DFT results

We ran r2SCAN meta-GGA on AlMnNi in I4mm and found that its ε_misfit for the best simple lattice match to MgAl₂O₄(001) without symmetry breaking is 2.1 %. When YZnAsO in R-3m is calculated with r2SCAN meta-GGA, the D_calc is 5.85 g/cm^3, the energy above the convex hull of competing phases is 9 meV per atom and the cohesive energy of the solid is 4.84 eV/atom.